{"formula": "amorphous oxide of In and Zn in the atomic ratio 5:1", "case": "O atom (bonded to 3 In and 1 Zn; 3.20 Å from the defect) at an O vacancy (charge 0; the missing O was bonded to 3 In; nearest metals In at 1.8 Å, In at 1.9 Å, In at 2.4 Å, Zn at 3.0 Å and In at 3.8 Å)", "xc": "r2SCAN", "remark": "such values missed their lab check; a learned potential made the glass; the sign means little, as η is near 1", "C_Q(¹⁷O) [MHz]": -1.10, "asymmetry η_Q of the quadrupole coupling tensor": 0.90}
{"formula": "amorphous oxide of Ga and Zn in the atomic ratio 2:1", "case": "O atom (bonded to 2 Ga and 1 Zn at 1.82 to 2.02 Å), melt-quench model no. 3, without defects", "xc": "HSE06 on r2SCAN geometries", "remark": "such values missed their lab check; a learned potential made the glass", "C_Q(¹⁷O) [MHz]": 4.25}